Computed values

Crystal & Symmetry & Method & Remark & Result \\
\hline
LuAl & Pm-3m, No. 221 & PBEsol & without LO-TO splitting & highest-frequency Γ mode without LO–TO splitting 240 cm^-1 \\
MgHgSe2 & I-42d & PBEsol & - & formation energy per atom -0.70 eV/atom \\
RbLiS & F-43m, No. 216 & DD-RSH-CAM & - & calculated minimum direct band gap 4.557 eV \\
LaIrCu & Imma, No. 74 & PBEsol & - & frequency of the lowest Γ-point optical mode (negative values denote imaginary frequencies) 80.75 cm^-1; e-ph coupling constant 0.370; electronic MFP λ_e (T = 300 K) 5.221 nm \\
Mg2Zn2SnGeO8 & C2/m, No. 12 & WC & - & formation energy per atom -2.01 eV/atom \\
Sc3SiC & Pm-3m, No. 221 & PBEsol & - & polycrystalline Poisson's ratio ν (Hill average) 0.184; longitudinal sound velocity v_l (polycrystalline) 8.327 km/s; polycrystalline shear wave velocity 5.183 km/s; Debye temperature derived from elastic moduli 663.2 K \\
BaSbO3 & R-3, No. 148 & SevenNet-l3i5 (machine-learned potential) & - & formation energy per atom -2.03 eV/atom \\
Gd2Co5IrPt4 & Immm, No. 71 & PBEsol & - & net magnetization 1.85 Bohr magnetons per atom \\